Formula  Symmetry  Method  Remark  Result
LiSbSe2  I41/amd  DFT-PBEsol  -  D_calc 5.315 g/cm^3; mean nearest-neighbor separation 2.805 Å; a-axis length 5.610 Å; lattice parameter c 11.38 Å; average bond length from Sb to its 6 closest atoms 2.819 Å
beta-cobalt pyrophosphate  -  DFT-r2SCAN  -  D_calc 4.137 g/cm^3; mean nearest-neighbor separation 1.621 Å; β (conventional cell) 102.9 deg
Ta3Nb2Au  Cmmm  DFT-r2SCAN  -  D_calc 14.47 g/cm^3; mean nearest-neighbor separation 2.801 Å; a-axis length 4.634 Å; lattice parameter b 13.50 Å; lattice parameter c 3.398 Å; average bond length from Nb to its 8 closest atoms 2.833 Å
NbV₇W₆  No. 6  DFT-PBEsol  -  D_calc 12.78 g/cm^3; mean nearest-neighbor separation 2.621 Å; a-axis length 6.666 Å; lattice parameter b 4.341 Å; lattice parameter c 7.525 Å; β (conventional cell) 112.1 deg
Nb8CuNi3Al12  R-3m  DFT-r2SCAN  -  D_calc 6.083 g/cm^3; mean nearest-neighbor separation 2.588 Å; a-axis length 10.22 Å; lattice parameter c 11.83 Å; average bond length from Cu to its 6 closest atoms 2.494 Å; average bond length from Ni to its 6 closest atoms 2.451 Å
AgGaSeS  No. 7  DFT-HSE06  -  D_calc 5.106 g/cm^3; mean nearest-neighbor separation 2.389 Å; a-axis length 6.647 Å; lattice parameter b 6.847 Å; lattice parameter c 10.53 Å; β (conventional cell) 128.4 deg
In₄As₃PS₄  No. 8  DFT-PBEsol  -  D_calc 5.545 g/cm^3; mean nearest-neighbor separation 2.522 Å; a-axis length 7.913 Å; lattice parameter b 7.611 Å; lattice parameter c 9.060 Å; β (conventional cell) 112.2 deg
BeZnCuGaS₄  No. 82  DFT-PBEsol  -  D_calc 4.014 g/cm^3; mean nearest-neighbor separation 2.178 Å; a-axis length 5.202 Å; lattice parameter c 10.27 Å; average bond length from Be to its 4 closest atoms 2.111 Å; average bond length from Zn to its 4 closest atoms 2.324 Å
ordered Ni₅Si₀.₅Ge₀.₅  No. 2  DFT-PBEsol  -  D_calc 9.017 g/cm^3; mean nearest-neighbor separation 2.427 Å; a-axis length 4.218 Å; lattice parameter b 5.543 Å; lattice parameter c 6.041 Å; average bond length from Si to its 12 closest atoms 2.450 Å
TiMn₇In  No. 44  DFT-PBEsol  doubtful  D_calc 8.247 g/cm^3; mean nearest-neighbor separation 2.391 Å; a-axis length 2.765 Å; lattice parameter b 9.621 Å; lattice parameter c 8.285 Å; average bond length from Ti to its 12 closest atoms 2.672 Å
Rh₄Ag₅  No. 139  DFT-r2SCAN  -  D_calc 11.25 g/cm^3; mean nearest-neighbor separation 2.757 Å; a-axis length 8.344 Å; lattice parameter c 4.033 Å; average bond length from Ag to its 12 closest atoms 2.808 Å
La₄AlIn₃O₄  No. 107  DFT-r2SCAN  -  D_calc 5.827 g/cm^3; mean nearest-neighbor separation 2.603 Å; a-axis length 5.753 Å; lattice parameter c 17.07 Å; average bond length from In to its 4 closest atoms 3.125 Å; average bond length from Al to its 4 closest atoms 3.055 Å